DFT results

hexagonal Ta5Si3 (space group #193), neutral Si vacancy, 32 atoms/cell | DFT-PBE | density of states within about 0.4 eV of the Fermi level: 0.631 states/eV per atom
Cu3Zn2Pd (space group #164) | revPBE | density of states within about 0.4 eV of the Fermi level: 0.332 states/eV per atom
C15 HfW2 (space group Fd-3m), Na substituting for Hf, 1 in 8 | DFT-PBE | density of states within about 0.4 eV of the Fermi level: 0.613 states/eV per atom
NbSnS2 (space group #194) | DFT-PBEsol (remark: doubtful) | density of states within about 0.4 eV of the Fermi level: 0.321 states/eV per atom
Cs4Os8O23N (space group C2) | DFT-PBEsol | density of states within about 0.4 eV of the Fermi level: 0.523 states/eV per atom
HfZrTiN3 (space group #44), neutral Ti on the Zr site, 30 atoms/cell | DFT-PBEsol | density of states within about 0.4 eV of the Fermi level: 0.394 states/eV per atom
Ti2Ga2SnGe (space group P4mm), Cd substituting for Sn, 1 in 4 | DFT-PBEsol | density of states within about 0.4 eV of the Fermi level: 0.631 states/eV per atom
WC-type NbN, ε_biaxial = -0.5%, strain plane (0001) | DFT-PBE | density of states within about 0.4 eV of the Fermi level: 0.127 states/eV per atom
Sr2Co2O5 (space group #123), neutral O vacancy (next to 2 Co), 36 atoms/cell | SCAN | density of states within about 0.4 eV of the Fermi level: 0.305 states/eV per atom | spin polarisation near the Fermi level: -71.94 % | net spin moment of the cell: 21.37 μB | largest spin moment on one atom: 2.637 μB
Ti2PtNiSi2 (space group #31) | AM05 (remark: doubtful: the average over energy may be far from the value at the Fermi level itself, and can even change the other way) | density of states within about 0.4 eV of the Fermi level: 0.494 states/eV per atom
WN (space group #164), neutral W vacancy, 36 atoms/cell | DFT-PBE | density of states within about 0.4 eV of the Fermi level: 0.409 states/eV per atom
TaVN2 (space group #143), neutral vanadium vacancy (site 3 of 3), 36 atoms/cell | DFT (r2SCAN) | density of states within about 0.4 eV of the Fermi level: 0.246 states/eV per atom
rock-salt AlAs (space group #225), Zn-for-Al substitution, 12.5% Zn doping | DFT (r2SCAN) (remark: doubtful: the k-mesh, or the interpolation on it, may be too coarse) | density of states within about 0.4 eV of the Fermi level: 0.371 states/eV per atom
Be (space group P63/mmc), neutral Be vacancy, 36-atom cell | DFT-PBE | density of states within about 0.4 eV of the Fermi level: 0.103 states/eV per atom
KHg2 (space group #74) | DFT (r2SCAN) | density of states within about 0.4 eV of the Fermi level: 0.452 states/eV per atom
KCo2In9 (space group #191), Ni-for-Co substitution, 1 in every 4 substituted | DFT-PBEsol (remark: doubtful) | density of states within about 0.4 eV of the Fermi level: 0.315 states/eV per atom